DFT results

crystal	space group	case	functional	result	experiment
CsRbI2	R-3m	-	diffusion Monte Carlo on cohesion (with LDA's fixed nodes)	DMC cohesive energy 2.87 eV per atom	-
K3FeO5	I4/mcm	-	r2SCAN	calculated band gap Eg 1.30 eV	-
TeOF2	Pnma	-	DD-r2SCANH with spin-orbit coupling	excess of the smallest direct bandgap over the fundamental bandgap at the DD-r2SCANH level 0.00 eV	-
Tl2OF2	Pnma	-	r2SCAN	atomic volume 17.0 Å3/atom	-
LaH2Br	R-3m	-	r2SCAN+rVV10	atomic volume 18.6 Å3/atom	-
Fr2GeH6	P6_3mc	-	r2SCAN	atomic volume 22.8 Å3/atom	-
quaternary Heusler TiFeCoAl	-	-	r2SCAN	density ρ 6.59 g/cm³; formation energy with respect to competing phases -21 meV/atom; cohesion energy 4.88 eV per atom	-
W2FeCoSi2	Ama2	-	r2SCAN	atomic volume 12.3 Å3/atom	-
Cr3C2	Pnma	-	PBE	formation enthalpy -0.12 eV per atom	formation enthalpy = -87.8 kJ/mol (orthorhombic, 298 K)
Tm3Ag7In2	P-3m1	-	PBE	shear modulus μ 16.2 GPa; elastic modulus (E) 46 GPa	-
CsCu3Te2	P-3m1	-	r2SCAN	formation enthalpy -0.33 eV per atom	-
lanthanum oxytelluride	P-3m1	-	PBE	density ρ 6.38 g/cm³; cohesion energy 6.33 eV per atom	-
LiCa2P	P6_3/mmc	-	r2SCAN	formation enthalpy -0.81 eV per atom	-
LiTa3B6	Amm2	-	PBE	density ρ 9.35 g/cm³; formation energy with respect to competing phases 607 meV/atom; cohesion energy 6.39 eV per atom; density of states at the Fermi energy 0.41 per eV per atom	-
Ti2V	P6_3/mmc	-	PBEsol	formation enthalpy 0.10 eV per atom	-
cesium hexachlorotantalate	R-3	-	PBE	atomic volume 33.9 Å3/atom	-
K2SO4	P63mc	-	a fit to the RPA's screening (on r2SCAN's bands)	screening parameter μ 1.40 Å⁻¹	-
PbMgF6	R-3	-	r2SCAN+rVV10	magnetic moment per atom 0.00 μB/atom	-
MgAgAs-type hafnium nickel tin	-	-	PBE	formation enthalpy -0.62 eV per atom	-
SrMnFe3O7	Cc	-	r2SCAN+U	magnetic moment per atom 0.00 μB/atom	-
MnPtSe3	C2/m	-	r2SCAN+rVV10	magnetic moment per atom 0.00 μB/atom	-
Sr2Si(CN2)4	I-4	-	r2SCAN	formation enthalpy -0.63 eV per atom	-
SrCaZn4N4	P-3m1	temperature: 300, doping: 20	a constant relaxation time in r2SCAN with spin-orbit coupling	n-type Seebeck coefficient S (CRTA, n = 10²⁰ cm⁻³, T = 300 K) -27 μV K⁻¹; constant-relaxation-time thermoelectric power for 10²⁰ holes/cm³ at 300 K 157 μV K⁻¹	-
K4PbO4	P-42_1c	-	r2SCAN	calculated band gap Eg 2.21 eV	-
CuHgInI6	C2	-	r2SCAN+rVV10	atomic volume 43.5 Å3/atom	-
Ag2CdSnTe4	I-42m	-	HSE06	calculated band gap Eg 0.59 eV	-
PrPd6Zn	Fm-3m	-	r2SCAN	atomic volume 16.5 Å3/atom	-
Sm12Sc14Pt7	Fm-3	-	r2SCAN	density ρ 7.70 g/cm³; density of states at the Fermi energy 0.80 per eV per atom	-
K2BaSnTe4	I-42m	-	r2SCAN+rVV10	atomic volume 36.8 Å3/atom	-
CsAgCdS2	Cmme	-	r2SCAN+rVV10	bulk modulus B0 25 GPa	-
YCo3Zn2	P6/mmm	wavelength: 633, thickness: 10	r2SCAN	b* (yellowness/blueness) 4; CIELAB chroma C*ab 4; flat-surface solar absorptance 39 %; visible light transmittance of a film 10 nm thick 26 %; hyperbolic window width ΔE 0.00 eV; polarization-dependent reflectance difference (633 nm) 6 points	-
Lu3Zn2P3S2	R-3m	-	HSE06	calculated band gap Eg 0.70 eV	-